When a 2D slab of SnGeS2Se2 is calculated with RPBE, the calculated minimum direct energy gap is 0.550 eV.
When VCuI2F (#12) is calculated with DFT-r2SCAN (remark: doubtful: differences from other cells or methods may come from unequal k-meshes, smearings or other settings), the maximum atom-resolved spin moment is 2.077 μB.